We ran r²SCAN on a Te vacancy (VTe) in zinc blende ZnTe (spin-polarized, total moment 1 μB at charge state +1 and 0 μB at charge state 0) (remark: one charge is never the lowest (negative U); such values missed their lab check) and found that its relaxation energy (charge 0, from the geometry of charge +1) is 1.30 eV.